Task: estimate the DFT-r2SCAN result for the V_Sc^{0} defect (next to 4 Co, 6 Sc and 4 Zn) in Sc3CoZn2 (P4/mmm, no. 123) (vs. pure elements, 24 atoms/cell).
Answer: formation energy 2.83 eV

Q: What does r²SCAN+D3(BJ)-ATM give for vanadium incorporated on the Ga sublattice in 2H beta-GaSe (substituted fraction x = 1/16)?
A: The net spin moment of the cell is 2 μB and the largest spin moment on one atom is 1.917 μB.

Q: What does DFT-PBEsol give for a thin film exposing the (110) face of TaPt (~9 Å slab cut parallel to {11-22} of the hexagonal parent structure, with Cu occupying the outermost Pt sites)?
A: The mean distance to the nearest neighbour is 2.660 Å, the height between the outermost atoms is 7.854 Å and the distance from a replaced site to the nearest atom of the rest of the film is 2.590 Å.

Q: What does SOGGA give for a neutral In interstitial in La2IrIn8 (P4/mmm) (33-atom cell, from the pure elements) (remark: doubtful: it includes the strain energy of another functional's geometry)?
A: The formation energy is 0.63 eV.

Q: What does DFT-PBEsol give for Ni substituting for Pd (5-fold site) in MgPd4Sn2 (R-3m) (1 in 16)?
A: The substitution energy is 0.87 eV.

Task: estimate the DFT-PBEsol result for Sr2LaLuF10 (C2, no. 5) (remark: doubtful: the cell and its end members may not have kept one structure).
Answer: energy of mixing from SrLuF5 and SrLaF5 in the C2/c structure 8.031 meV/atom

Task: estimate the DFT-r2SCAN result for Cu3Ge (Pm-3m, no. 221).
Answer: density of states within about 0.2 eV of the Fermi level 0.302 states/eV per atom and mean Fermi velocity 10.18 10⁵ m/s

Task: estimate the HSE03 result for TiNb4 (I4/m, no. 87).
Answer: density of states within about 0.4 eV of the Fermi level 1.247 states/eV per atom